First-principles data

formula & symmetry & theory & conduction-band effective mass parallel to the ab plane [m₀] & conduction-band effective mass along c [m₀] \\
\hline
rhombohedral potassium bismuth tin sulfide K3Bi3SnS8 & R-3m & r2SCAN+rVV10 & 0.49 & 0.70 \\
TlHoS2 & R-3m & r2SCAN+rVV10 & 1.2 & 0.70 \\